{"compound": "ZrRuN2", "space_group": "R-3m, no. 166", "system": "+3.6% shear strain between [0001] and [1-100]", "method": "BLYP", "strain-induced change in total energy [meV per atom]": 7.598, "shear stress component [GPa]": 6.043}
{"compound": "IrPd3GeSi3", "space_group": "R3", "system": "at 4.5 GPa", "method": "DFT (PBEsol)", "D(E) averaged from about 0.2 eV below to about 0.2 eV above EF [states/eV per atom]": 0.340}
{"compound": "Ti6GaAlC2", "space_group": "P4/mmm, no. 123", "method": "PW91", "D(E) averaged from about 0.2 eV below to about 0.2 eV above EF [states/eV per atom]": 0.593}
{"compound": "TaVCN", "space_group": "P3m1, no. 156", "system": "+4.5% biaxial strain in the (10-10) plane", "method": "DFT (PBEsol)", "D(E) averaged from about 0.2 eV below to about 0.2 eV above EF [states/eV per atom]": 0.733, "average vF [10⁵ m/s]": 2.629, "strain-induced change in total energy [meV per atom]": 81.52, "mean in-plane normal stress in the tension-positive convention [GPa]": 27.22}